Calculated properties

[TASK on r²SCAN geometries] AlAs (F-43m) with Sn on 1.56% of the Al sites (3.4×10²⁰ cm⁻³), periodic array of neutral dopants, at the undoped r2SCAN lattice, no spin-orbit coupling (remark: not checked against measurements; dopant states pin the Fermi level, so the carrier count is an estimate): mean energy of the majority-spin Sn s level in the conduction band (above the valence band edge) = 2.46 eV, bottom of the majority-spin Sn s level in the conduction band (above the valence band edge) = 2.22 eV, top of the majority-spin Sn s level in the conduction band (above the valence band edge) = 2.54 eV, filling of the majority-spin Sn s level in the conduction band = 73 %, share on Sn of the majority-spin Sn s level in the conduction band = 31 %